With r²SCAN+rVV10, we obtain for C<sub>14</sub>H<sub>19</sub>NO<sub>4</sub> [P-1, no. 2] an average QTAIM atomic volume of C of 9.1 Å³, an average QTAIM atomic volume of H of 6.4 Å³, an average QTAIM atomic volume of O of 14.0 Å³ and an average QTAIM atomic volume of N of 8.1 Å³.

Calculations on Ba7Sr5Mo4N16 [P21] with r²SCAN shifted to the HSE06 gap yield a n (E ∥ a, λ = 589 nm) of 2.44, a real part of the refractive index for E ∥ c at 589 nm of 2.47 and a real part of the refractive index for E ∥ b at 589 nm of 2.48.

Calculations on Ir5 Ru4 [I4/mmm, no. 139] with DFT-r2SCAN yield a first-neighbor distance r(Ru–Ru) of 2.64 Å and a first-neighbor distance r(Ir–Ir) of 2.68 Å.

With DFT-r2SCAN, we obtain for Ag3 Pd1 [Pm-3m, no. 221] a CIELAB lightness of 82, an a* (CIELAB colour) of 1, a colour coordinate b* of 12 and a CIELAB chroma of 12.